DFT results

[GGA-PBEsol] Hf2CoNi3Si4 (Cm), (010) slab, thickness t = 3.7 Å (remark: doubtful: the cells may differ in a second way, such as a distortion that only some of them made, so their differences needn't come from the stated change): electronic DOS g(EF) = 0.498 states/eV per atom
[PW91] PtRu2GaAl2 (Cmmm), (100) slab, thickness t = 10.6 Å: electronic DOS g(EF) = 0.424 states/eV per atom
[r²SCAN] LuZrAu4 (C2/m): electronic DOS g(EF) = 0.216 states/eV per atom
[GGA-PBE] RuCo2 (P-3m1) (remark: not the ground state): electronic DOS g(EF) = 1.365 states/eV per atom, Fermi velocity averaged over the Fermi surface = 3.389 10⁵ m/s, electron spin polarization in an energy window around EF = -23.72 %, max. atomic spin moment ms = 1.418 μ_B
[WC] GaAl7 (R-3m), (11-20) surface, 4.1 Å film: electronic DOS g(EF) = 0.433 states/eV per atom
[GGA-PBE] RhCo (Amm2): electronic DOS g(EF) = 1.375 states/eV per atom, electron spin polarization in an energy window around EF = -14.43 %, max. atomic spin moment ms = 1.835 μ_B
[vdW-DF2] lutetium monosulfide (P63/mmc): electronic DOS g(EF) = 0.629 states/eV per atom, Fermi velocity averaged over the Fermi surface = 4.501 10⁵ m/s
[GGA-PBEsol] cobalt (Fm-3m), (311) slab, thickness t = 13.8 Å (remark: doubtful): electronic DOS g(EF) = 1.187 states/eV per atom
[r²SCAN] HgPb2Sn (Cm): electronic DOS g(EF) = 0.483 states/eV per atom, Fermi velocity averaged over the Fermi surface = 10.68 10⁵ m/s
[GGA-PBE] WC-type MoN (P-6m2), (11-20) surface, 7.1 Å film: electronic DOS g(EF) = 0.678 states/eV per atom
[GGA-PBE] NiCu (P4/nmm): electronic DOS g(EF) = 1.280 states/eV per atom, Fermi velocity averaged over the Fermi surface = 2.271 10⁵ m/s, electron spin polarization in an energy window around EF = -66.70 %, max. atomic spin moment ms = 0.432 μ_B
[GGA-PBE] TiGe (P63/mmc): electronic DOS g(EF) = 0.244 states/eV per atom, Fermi velocity averaged over the Fermi surface = 3.394 10⁵ m/s
[GGA-PBE] Ta5Nb (P2/m), (100) slab, thickness t = 11.3 Å: electronic DOS g(EF) = 1.119 states/eV per atom
[GGA-PBE] Pt2GeSi (P21/m), (010) slab, thickness t = 7.3 Å (remark: doubtful): electronic DOS g(EF) = 0.355 states/eV per atom
[GGA-PBE] MnFeCl4 (C2/m), 2D sheet, 1 monolayer: electronic DOS g(EF) = 0.946 states/eV per atom, electron spin polarization in an energy window around EF = -100 %, max. atomic spin moment ms = 4.386 μ_B
[revPBE] β-tin-type InSb (I-4m2), (100) surface, 17.9 Å film: electronic DOS g(EF) = 0.510 states/eV per atom
[GGA-PBEsol] rocksalt aluminum arsenide, (110) slab, thickness t = 13.0 Å: electronic DOS g(EF) = 0.273 states/eV per atom
[r²SCAN] PtCu5 (C2/m), (010) slab, thickness t = 11.8 Å: electronic DOS g(EF) = 0.320 states/eV per atom
[BLYP] L12 FeNi3 (Pm-3m): electronic DOS g(EF) = 0.749 states/eV per atom, Fermi velocity averaged over the Fermi surface = 2.809 10⁵ m/s, electron spin polarization in an energy window around EF = -60.91 %, max. atomic spin moment ms = 2.794 μ_B [experiment: ordered moment = 2.97 μB (Cu3Au type, for Fe, ordered, neutron diffraction)]
[GGA-PBEsol] Fe2CoMn (P4/mmm), (110) surface, 5.9 Å film: electronic DOS g(EF) = 1.218 states/eV per atom, electron spin polarization in an energy window around EF = 15.55 %, max. atomic spin moment ms = 2.904 μ_B
[GGA-PBE] Ni2GeSi (Pmc21), (010) slab, thickness t = 11.2 Å (remark: doubtful): electronic DOS g(EF) = 0.586 states/eV per atom
[LDA] 2H-vanadium ditelluride, 2D sheet, number of layers: 2: electronic DOS g(EF) = 0.394 states/eV per atom, electron spin polarization in an energy window around EF = -16.02 %, max. atomic spin moment ms = 0.815 μ_B
[WC] FeB-type TiSi (Pnma), (010) surface, 7.2 Å film: electronic DOS g(EF) = 0.585 states/eV per atom
[GGA-PBE] Ge3C (R3m): electronic DOS g(EF) = 0.135 states/eV per atom
[GGA-PBEsol] fcc nickel: electronic DOS g(EF) = 1.766 states/eV per atom, Fermi velocity averaged over the Fermi surface = 2.820 10⁵ m/s, electron spin polarization in an energy window around EF = -80.56 %, max. atomic spin moment ms = 0.668 μ_B [experiment: ordered moment = 0.6 μB (fcc, for Ni, 0 K, neutron diffraction)]
[GGA-PBEsol] MnP-type PdSi (Pnma), (100) surface, 8.3 Å film: electronic DOS g(EF) = 0.332 states/eV per atom
[r²SCAN] ZrTiSe4 (P2/m), sheet, 3 layers: electronic DOS g(EF) = 0.082 states/eV per atom
[r²SCAN+D3(BJ)-ATM+SOC] TaSe2 (P63/mmc), sheet, 5 layers: electronic DOS g(EF) = 0.760 states/eV per atom
[PW91] Ta2NbGe6 (C222), (001) surface, 13.5 Å film: electronic DOS g(EF) = 0.707 states/eV per atom
[GGA-PBEsol] W2Re (Fmmm): electronic DOS g(EF) = 0.753 states/eV per atom, Fermi velocity averaged over the Fermi surface = 7.025 10⁵ m/s
[GGA-PBE] cobalt monoboride (Pnma), (100) slab, thickness t = 10.2 Å: electronic DOS g(EF) = 0.418 states/eV per atom
[GGA-PBE] NiSi2 (Fm-3m), (111) surface, 9.3 Å film: electronic DOS g(EF) = 0.356 states/eV per atom